[rev-vdW-DF2 on r²SCAN+rVV10 geometries] a-TiSi2O6, reaction Si-O + NH3 → Si-NH2 + H-O of one molecule with one Si-O bond, at one 1.64 Å bond of the attacked SiO4 unit, selected for low transition-state energy, the leaving O bridging 1 Si and 1 Ti at an angle of 140° (remark: not checked against measurements; a learned potential made the glass; other bonds change too; the search is unsure in glasses with a metal): encounter complex energy relative to the infinitely separated molecule and glass = -1.09 eV
[HSE06 on r²SCAN geometries] amorphous indium gallium zinc oxide with an atomic ratio of In:Ga:Zn = 1:4:1, O atom (bonded to 3 Ga at 1.87 to 1.98 Å), sample 4, generated by quenching, no defect introduced (remark: such values missed their lab check; a learned potential made the glass): C_Q(¹⁷O) = 6.04 MHz
[RPBE at r²SCAN's lattice] anatase titanium dioxide, H_i-V_O, C2v-symmetric defect, net charge +1 (remark: the H fills the vacancy): mean bond length d_H–Ti from the defect H to its 3 nearest Ti atoms (72-atom host supercell, 1×1×1 k-mesh) = 2.027 Å
[RPBE ΔSCF on r²SCAN+rVV10 geometries] clean (111) surface of aluminum, surface Al atom (bonded to 9 Al, and to B of the adsorbate; 0.1 Å above the adsorbate-free surface's top heavy atom) beside the adsorbed product of the step BH3 → BH2* + H*, at a coverage of 0.91/nm² (remark: its lab check passed, but had no case like this; the product may have lower forms): EB(Al 2p3/2) (EF = 0, calibrated to one experimental line) = 72.50 eV, Al 2p3/2 core-level shift with respect to the substrate line = -0.15 eV
[optB88-vdW//rev-vdW-DF2] reaction N2H4* + I* → NH2NH* + HI* on Mo(110) precovered with 5.3 I per nm², surface cell area 1.12 nm² (remark: the same calculation in rev-vdW-DF2 missed its lab check on clean surfaces' barriers; the layer rearranges into a higher form than its reference, and a lower one may exist; the barrier may be too high, as the path starts above the reactants' lowest state): barrier height from the separately adsorbed reactants = 1.68 eV
[r²SCAN] ZnTe (space group F-43m) doped with 2.8×10²⁰ cm⁻³ Li occupying 1.56% of the Zn sublattice, ordered neutral dopants, r2SCAN+rVV10 lattice parameters of the pristine host, spin-orbit coupling neglected (remark: the same calculation in HSE06 missed its lab check): shift of the absorption onset to higher energy on adding as many holes to the rigid bands of the undoped host = 0.198 eV, m_opt (pristine host, rigid-band model, equal hole density) = 0.509 mₑ, unscreened intraband plasma energy ħω_p of the dopant-free host with the Fermi level rigidly shifted to the same hole density = 0.868 eV
[RPBE ΔSCF on r²SCAN+rVV10 geometries] clean (100) surface of copper, N atom (bonded to 2 C and Hf, and to Cu of the surface; one of 3 alike) of intact adsorbed HfCp(NMe2)3, at a coverage of 0.99/nm² (remark: its lab check passed, but had no case like this): EB(N 1s) (EF = 0, calibrated to one experimental line) = 398.78 eV
[r²SCAN] 4H-silicon carbide, C_i-C_i, total magnetic moment 1 μB for q = +1 and 0 μB for q = 0 (remark: from an extrapolated curve; such barriers missed their lab check, and real ones can be far lower): classical hole trapping barrier from configuration-coordinate potential energy curves, defect charge 0 before capture = 0.01 eV
[r²SCAN] amorphous Ga2O3, O atom (bonded to 3 Ga at 1.81 to 1.91 Å), sample 8, generated by quenching, no defect introduced (remark: such values missed their lab check; a learned potential made the glass): C_Q(¹⁷O) = 6.07 MHz, quadrupolar asymmetry parameter ηQ = 0.29
[HSE06 + one-dimensional multiphonon theory] gallium antimonide (GaSb), O_Sb defect, total magnetic moment 0 μB for q = +1 and 1 μB for q = 0 (remark: one charge is never the lowest (negative U); one vibration describes it poorly; from an extrapolated curve; such values missed their lab check badly, and real capture can be far faster): σp (direct multiphonon, 300 K, q = 0) = 2.9e-15 cm², σp (direct multiphonon, 150 K, q = 0) = 3.1e-15 cm², σp (direct multiphonon, 450 K, q = 0) = 2.4e-15 cm², nonradiative hole capture coefficient at room temperature, direct multiphonon emission, for a centre initially in charge state 0 = 5.1e-08 cm³/s, apparent activation energy Eσ for hole capture at charge 0, from the cross-section near 300 K = -0.01 eV
[r²SCAN] diamond-cubic Ge (space group Fd-3m), Bi on Ge's site next to N on Ge's site, at the measured lattice, charge 0, C3v symmetry, atom: the defect's N, with 3 Ge as neighbours: Einstein wavenumber ν̃_E in the stiffest direction with the remaining atoms held fixed = 529 1/cm, Einstein wavenumber along the intermediate principal axis (all other atoms fixed) = 528 1/cm, single-atom vibrational frequency in the softest direction with all other atoms frozen = 217 1/cm
[RPBE on rescaled r²SCAN geometries] tantalum nitride (TaN) (space group Fm-3m, No. 225), free-standing (100) nanofilm (thickness 2.2 nm), thickness of 10 atomic planes (remark: this method missed its lab check on elements' work functions): electron work function = 2.99 eV